optB88-vdW gives AgCu2Se4V (space group P-42m, tetragonal) (remark: doubtful) an electron effective mass m* of 1.98 mₑ.
rVV10 predicts that C12H4F4Cl2Se2 (space group P-1, triclinic) (remark: doubtful: the cell isn't fully relaxed) has an electron effective mass m* of 6.77 mₑ.
DFT (r2SCAN) gives AgCl6RbSi (space group P312, trigonal) an electron effective mass m* of 0.83 mₑ.
DFT (PBEsol) predicts that Hf3O8Zr (space group R-3m, rhombohedral) (pressurized to 15 GPa) (remark: doubtful: two programs disagree under PBEsol) has an electron effective mass m* of 0.90 mₑ.
AM05 predicts that SrAl2O4 (strontium aluminate) (space group P21/m, monoclinic) (remark: doubtful) has an electron effective mass m* of 0.43 mₑ.
r²SCAN+rVV10 predicts that C12H16CdN2S8 (space group C2/m, monoclinic) (+1.6% equibiaxial strain in (010), other strain components zero) has an electron effective mass m* of 1.94 mₑ.
mBJ predicts that MgS (magnesium sulfide) (space group P3m1, trigonal) has an electron effective mass m* of 0.34 mₑ.
hybrid DFT (HSE06) predicts that trirutile magnesium tantalate (uniaxially strained by +3% along [110]) has an electron effective mass m* of 1.78 mₑ.